Calculated properties

| crystal | space group | method | result |
|---|---|---|---|
| Ag2RbFrTe2 | P-3m1, trigonal | HSE06 | theoretical band gap 1.30 eV |
| Cu7P12S9Cl7 | P6_3mc, hexagonal | HSE06 | theoretical Eg^dir 2.90 eV; theoretical electronic band gap Eg with SOC included 2.68 eV |
| PuInK2Cl6 | P2_1/c, monoclinic | r2SCAN+rVV10 shifted to the HSE06 gap | refractive index in the long-wavelength limit 1.72; high-frequency dielectric constant 2.96; real refractive index (589 nm) 1.75; long-wavelength Δn 0.017; birefringence (λ = 589 nm) 0.019; Abbe number Vd 31 |
| AlIrV2 | F-43m, cubic | HSE06 | theoretical band gap 0.00 eV |
| FeMnCl5 | C2/c, monoclinic | r2SCAN+U+rVV10 | energy above the convex hull 70 meV/atom; density 2.64 g/cc |
| Al3Ga4MgCa2 | P-4m2, tetragonal | r2SCAN | plasma frequency 4.29 eV; vF,rms 8.32 ×10⁵ m/s; ρ0 × λ 23.9 ×10⁻¹⁶ Ω m²; min. plasma freq. 2.11 eV; max. plasma freq. 5.04 eV; ρλ product along the best axis 17.8 ×10⁻¹⁶ Ω m² |
| VFePd4 | P4/mmm | r2SCAN | largest local spin moment inside an integration sphere 3.35 μB |
| PdBi2F8 | C2/m, monoclinic | r2SCAN+rVV10 | single-crystal elastic constant C44 55.2 GPa; single-crystal elastic constant C55 29.9 GPa; single-crystal elastic constant C66 39.2 GPa; single-crystal elastic constant C15 -27.2 GPa; single-crystal elastic constant C25 -8.7 GPa; single-crystal elastic constant C35 -17.1 GPa |
| PtPdMg | P6_3/mmc, hexagonal | r2SCAN | closest Mg–Pd contact distance 2.56 Å; shortest Pt–Pt bond length 2.70 Å |
| Mn2Co4GaGe | R-3m | r2SCAN | ρλ figure of merit along the worst transport axis 14.4 ×10⁻¹⁶ Ω m²; transport spin polarisation 75 % |
| C7H5O2I | P2_1, monoclinic | HSE06 | theoretical band gap 3.00 eV |
| FeTaTi4 | C2/m, monoclinic | r2SCAN | magnetic moment at the Ta site 0.05 μB; magnetic moment at the Fe site -0.78 μB |
| ordered Mg1.5Zn0.5Au | P4/mmm, tetragonal | r2SCAN | N(EF) 0.27 per eV per atom |
| WCaON2 | Pmc2_1, orthorhombic | r2SCAN | mean Bader charge on calcium atoms 1.58 e; mean Bader charge on tungsten atoms 2.68 e; mean Bader charge on oxygen atoms -1.29 e; mean Bader charge on nitrogen atoms -1.48 e |
| Bi3Ga3Sc10 | P-62m, hexagonal | r2SCAN | net spin moment 0.05 μ_B/atom |
| CoSrBaO4 | P2_1/m, monoclinic | HSE06 | theoretical band gap 3.29 eV |
| Mo6TlSe8 | R-3, rhombohedral | r2SCAN | mean Bader charge on thallium atoms 0.65 e; mean Bader charge on molybdenum atoms 0.87 e; mean Bader charge on selenium atoms -0.73 e |
| Mg2In3Bi2 | C2/m | r2SCAN+rVV10 | optical reflectivity R at 450 nm 75 %; optical reflectivity R at 550 nm 72 %; optical reflectivity R at 633 nm 68 %; optical reflectivity R at 650 nm 69 % |
| Zn15Zr2Mg2 | R-3m, rhombohedral | r2SCAN | formation energy -0.17 eV per atom |
| tritellurium dichloride (Te3Cl2) | P2_1/c, monoclinic | r2SCAN+rVV10 | average Bader volume of Te 32.3 Å3; average Bader volume of Cl 28.8 Å3 |
| InRu2Sc2 | Immm, orthorhombic | r2SCAN | absorption cross section per unit volume of a small sphere in water from 400 to 700 nm 14 μm²/μm³; absorption cross section per unit volume of a small sphere in water from 700 to 1350 nm 4.3 μm²/μm³ |
| Sc2Br3 | C2/m, monoclinic | r2SCAN+rVV10 | closest Sc–Br contact distance 2.64 Å |
| Ba2Pt6GaAs | R-3m | r2SCAN | absorption cross section per unit volume of a small sphere in water from 400 to 700 nm 16 μm²/μm³; absorption cross section per unit volume of a small sphere in water from 700 to 1350 nm 5.7 μm²/μm³ |
| Ga2Ba3Sb4 | C2/c, monoclinic | r2SCAN+rVV10 | closest Ga–Sb contact distance 2.68 Å; closest Ba–Sb contact distance 3.42 Å |